DFT results

HSE06 on r2SCAN geometries gives an In atom (with a share of the trapped electrons; neighbours O at 2.18, 2.18, 2.28 and 2.34 Å; nearest metal In at 3.16 Å; 2.04 Å from the defect) at an O vacancy (charge 0; the missing O was bonded to 3 In and 1 Zn; nearest metals In at 2.0 Å, Zn at 2.4 Å, In at 2.5 Å, In at 2.5 Å and In at 3.0 Å) in amorphous oxide with a metal composition of In:Ga:Zn = 1:3:6 (remark: such values missed their lab check, which had only other elements; a learned potential made the glass; it may ionize in a larger cell; the sign means little, as η is near 1) a C_Q (e²qQ/h) of ¹¹⁵In of 194 MHz and an electric-field-gradient (EFG) asymmetry η of 0.95.
DFT (PBEsol) predicts that the band of the bend of CH bonded to two C and Ru (mixed with the C-C stretch of CH bonded to two C and Ru; C-C stretch of CH bonded to two C; the 4th highest in wavenumber of 6 such; 2 modes per cell) at the reacting site before the step C5H5* + H* → CpH (earlier: CpH dissociates at a bond to H) on bare ruthenium (0001) substrate (1.0 nm² cell) (remark: such values missed their lab check in r2SCAN+rVV10) has an ω_harm (intensity-weighted mean) of 926 cm⁻¹.